First-principles data

* SnS2, sheet, two layers, parallel, S over S: PBE+D3(BJ) ionization potential 6.72 eV
* In2TeSe, sheet, two layers, parallel, Se over Te: PBE+D3(BJ) (remark: doubtful) ionization potential 5.02 eV
* GeScSbSe$_4$, two-dimensional (2D) nanosheet: PBE+D3(BJ) (remark: doubtful) ionization potential 4.93 eV
* zirconium nitride bromide, two-dimensional (2D) nanosheet: DFT-HSE06 ionization potential 6.95 eV
* WSeTe, sheet: r2SCAN+rVV10 (remark: doubtful) ionization potential 5.50 eV
* platinum diselenide, two-dimensional (2D) nanosheet, bilayer, parallel stacking, Se over Pt: PBE+D3(BJ) ionization potential 5.15 eV
* indium monotelluride, two-dimensional (2D) nanosheet, two monolayers in the same orientation, tellurium above tellurium: RPBE+D3(BJ) ionization potential 5.14 eV
* MoSeTe, two-dimensional (2D) nanosheet, bilayer, 180° twist, Te on top of Mo: DFT-r2SCAN (remark: doubtful) ionization potential 5.73 eV
* molybdenum ditelluride, two-dimensional (2D) nanosheet, double layer, 180° relative rotation, Te facing a hollow of the other layer: DFT-HSE06 ionization potential 5.22 eV
* Sb$_2$SeTe$_2$, two-dimensional (2D) nanosheet, bilayer, parallel stacking, Se above subsurface Te: HSE06@PBE (remark: doubtful) ionization potential 4.50 eV
* tungsten disulphide, two-dimensional (2D) nanosheet, two monolayers in the same orientation, sulfur above sulfur: PBE+D3(BJ) ionization potential 5.51 eV
* indium monoselenide, two-dimensional (2D) nanosheet, 2L, θ = 0°, Se-over-hollow registry: PBE+D4 ionization potential 5.62 eV
* hafnium diselenide, two-dimensional (2D) nanosheet, 2L, θ = 0°, Se aligned over a deeper Se atom: PBE0@PBE ionization potential 6.26 eV
* Bi$_2$SeTe$_2$, two-dimensional (2D) nanosheet: PBE+D3(BJ) ionization potential 5.36 eV
* MnBi$_2$Te$_4$, two-dimensional (2D) nanosheet, double layer, interlayer rotation 180°, Te–Te eclipsed across the interface: HSE03 ionization potential 5.07 eV
* tin(IV) selenide, two-dimensional (2D) nanosheet, bilayer, parallel stacking, Se over Sn: r2SCAN+D3(BJ) ionization potential 6.31 eV
* zirconium(IV) sulfide, two-dimensional (2D) nanosheet: DFT (LDA) ionization potential 6.55 eV
* ordered In$_{0.5}$Ga$_{0.5}$Te, two-dimensional (2D) nanosheet, 2L, θ = 0°, Te-over-hollow registry: PBEsol+D3(BJ) (remark: doubtful) ionization potential 4.69 eV
* ordered InSe$_{0.5}$S$_{0.5}$, two-dimensional (2D) nanosheet, bilayer, parallel stacking, Se over S: r2SCAN+D4 (remark: doubtful) ionization potential 6.40 eV
* InGaSeTe, two-dimensional (2D) nanosheet: PBE+D4 (remark: doubtful) ionization potential 5.41 eV
* PtO2, sheet, two layers, turned 180°, O over O: rSCAN ionization potential 7.38 eV
* ScSbTe3, sheet, two layers, turned 180°, Te over Sb: PBE+D3(BJ) (remark: doubtful) ionization potential 3.41 eV
* Ge2SbBiSe5, sheet: DFT-HSE06 (remark: doubtful) ionization potential 5.62 eV
* InGaS2, sheet: BLYP+D3 (remark: doubtful) ionization potential 6.20 eV
* AsSbSe2Te, sheet, two layers, turned 180°, Se over Te: r2SCAN+D3(BJ) (remark: doubtful) ionization potential 5.37 eV
* nickel(II) bromide, two-dimensional (2D) nanosheet, bilayer, parallel stacking, Br over Ni: DFT-PBE ionization potential 5.89 eV
* ordered GaSe$_{0.5}$S$_{0.5}$, two-dimensional (2D) nanosheet, bilayer, 180° twist, Se on top of Ga: PBE+D3(BJ) (remark: doubtful) ionization potential 5.98 eV
* Bi$_2$SSe$_2$, two-dimensional (2D) nanosheet, bilayer, parallel stacking, Se over Bi: PBEsol+D3(BJ) ionization potential 5.51 eV
* ordered In$_{0.5}$Ga$_{0.5}$Se, two-dimensional (2D) nanosheet, bilayer, parallel stacking, Se over In: r2SCAN+rVV10 (remark: doubtful) ionization potential 6.07 eV
* ScSbSe$_2$Te, two-dimensional (2D) nanosheet, bilayer, parallel stacking, Te over Se: DFT (LDA) (remark: doubtful) ionization potential 4.23 eV
* GeSe2, sheet, two layers, turned 180°, Se over a deeper Se: r2SCAN+D3(BJ) ionization potential 5.86 eV
* antimony triselenide, two-dimensional (2D) nanosheet, 2L, θ = 0°, Se aligned over a deeper Se atom: optB88-vdW ionization potential 5.54 eV